| Crystal | Space group | Case | Functional | Remark | Result |
|---|---|---|---|---|---|
| LaTe | Fm-3m | on the lattice of YTe | GGA-PBE | - | density of electronic states g(E) within roughly 0.2 eV on either side of the Fermi level 0.594 states/eV per atom; average vF 7.332 10⁵ m/s; polycrystalline shear modulus in the Voigt-Reuss-Hill approximation 27.86 GPa; Young's modulus (Voigt–Reuss–Hill average) 76.70 GPa; second-order elastic constant C11 265.4 GPa; second-order elastic constant C12 22.33 GPa |
| Fe3Co3Mg2C2 | P4mm | - | GGA-PBE | - | density of electronic states g(E) within roughly 0.2 eV on either side of the Fermi level 0.700 states/eV per atom; spin polarisation in the vicinity of the Fermi level -67.59 %; highest spin magnetic moment among all atomic sites 1.413 Bohr magnetons |
| FeCo2Cu | P4/mmm | - | GGA-PBEsol | - | density of electronic states g(E) within roughly 0.2 eV on either side of the Fermi level 0.720 states/eV per atom; average vF 3.412 10⁵ m/s; spin polarisation in the vicinity of the Fermi level -50.02 %; highest spin magnetic moment among all atomic sites 2.630 Bohr magnetons |
| HfZrMo2N4 | Pmm2 | +2% biaxial strain in the (001) plane | GGA-PBEsol | - | density of electronic states g(E) within roughly 0.2 eV on either side of the Fermi level 0.312 states/eV per atom; ΔE vs. the undeformed cell 15.94 meV atom⁻¹; half-trace of the in-plane stress tensor (compression negative) 11.73 GPa |
| W2VN3 | P-6 | on the lattice of Ta2VN3 | GGA-PBEsol | - | density of electronic states g(E) within roughly 0.2 eV on either side of the Fermi level 0.805 states/eV per atom |
| Hf2ZrTi2N5 | I4/mmm | - | LDA | - | density of electronic states g(E) within roughly 0.2 eV on either side of the Fermi level 0.387 states/eV per atom |
| Li2TaNbSe6 | P4/m | - | GGA-PBE | - | density of electronic states g(E) within roughly 0.2 eV on either side of the Fermi level 0.254 states/eV per atom |
| HfTiTaNbN4 | P2/m | - | GGA-PBEsol | - | density of electronic states g(E) within roughly 0.2 eV on either side of the Fermi level 0.380 states/eV per atom |
| LaO | Fm-3m | - | MS2 | - | density of electronic states g(E) within roughly 0.2 eV on either side of the Fermi level 0.477 states/eV per atom; average vF 7.395 10⁵ m/s |
| ZrTaPtZn | P4mm | - | rSCAN | - | density of electronic states g(E) within roughly 0.2 eV on either side of the Fermi level 0.853 states/eV per atom; average vF 4.097 10⁵ m/s |
| PdAuSn8 | C222 | -0.75% biaxial strain in the (001) plane | rSCAN | - | density of electronic states g(E) within roughly 0.2 eV on either side of the Fermi level 0.364 states/eV per atom |
| In2O | Pn-3m | - | PBE+D3(BJ) | - | density of electronic states g(E) within roughly 0.2 eV on either side of the Fermi level 0.539 states/eV per atom; second-order elastic constant C11 62.91 GPa; second-order elastic constant C12 41.40 GPa; second-order elastic constant C44 -7.11 GPa |
| TaTi3Si3Ge | Pm | - | GGA-PBE | - | density of electronic states g(E) within roughly 0.2 eV on either side of the Fermi level 0.489 states/eV per atom |
| GaInN2 | R-3m | on the lattice of ScInN2 | GGA-PBE | doubtful | density of electronic states g(E) within roughly 0.2 eV on either side of the Fermi level 0.042 states/eV per atom |
| Zr2TiPdSi4 | Pm | +4.5% uniaxial strain along [001], other dimensions held | r²SCAN | - | density of electronic states g(E) within roughly 0.2 eV on either side of the Fermi level 0.389 states/eV per atom; ΔE vs. the undeformed cell 14.09 meV atom⁻¹; σ_uniaxial (tensile > 0) 6.060 GPa |
| TiHf2NbC4 | C2/m | +0.8% biaxial strain in the (100) plane | r²SCAN | - | density of electronic states g(E) within roughly 0.2 eV on either side of the Fermi level 0.214 states/eV per atom; ΔE vs. the undeformed cell 2.722 meV atom⁻¹; half-trace of the in-plane stress tensor (compression negative) 4.623 GPa |